Calculated properties

Compound & Space group & Case & Method & Result \\
\hline
Cs₃P₇ & P4₁, tetragonal & - & DFT-r2SCAN & maximum phonon frequency ω_max at the Gamma point (no NAC) 485 1/cm; Raman efficiency of the most intense line between 700 and 1400 cm⁻¹ 0.0 10⁻⁹ per cm and steradian; differential Raman cross-section per unit volume summed over all non-LO lines between 700 and 1400 cm⁻¹ 0.0 10⁻⁹ per cm and steradian \\
Sr₃Pt₃Si & Pmmn, orthorhombic & - & DFT-r2SCAN & average interband ε2 from 800 to 2500 nm 25.0; spectrally averaged (700–1350 nm) volume-normalised absorption of a small nanosphere in water 6.8 μm² per μm³; spectrally averaged (400–700 nm) volume-normalised absorption of a small nanosphere in water 22.3 μm² per μm³ \\
Nb₂Co(100) & I4/mcm, tetragonal & no spin & DFT-r2SCAN & γ_surf 2.79 J m-2 \\
Ag₂WSe₄ & I-42m, tetragonal & - & PBEsol, with HSE06's band energies & μ(m*_DOS/m0)^(3/2) for electrons 95 cm² V⁻¹ s⁻¹; electron mobility along [001] (tetragonal) or [0001] (trigonal or hexagonal) 60 cm² V⁻¹ s⁻¹ \\
La₂SiN₃ & C2/m, monoclinic & - & DFT-r2SCAN & magnetic moment 0.00 μB per atom \\
α-zinc pyrovanadate & C2/c, monoclinic & - & DFT-r2SCAN & high-frequency dielectric constant 4.15; minimum optical phonon frequency at q = 0 73 1/cm; max. Gamma-point phonon frequency (incl. LO/TO splitting) 997 1/cm \\
RbVO₃ (rubidium metavanadate) & Pbcm, orthorhombic & - & G₀W₀@r2SCAN (with r2SCAN's spin-orbit coupling added) & calculated G0W0+SOC direct band gap 5.89 eV; calculated difference between the direct and fundamental band gaps (G0W0+SOC) 0.04 eV \\
MgAg₂In(211) & Fm-3m, cubic & - & DFT-r2SCAN & γ_surf 0.91 J m-2 \\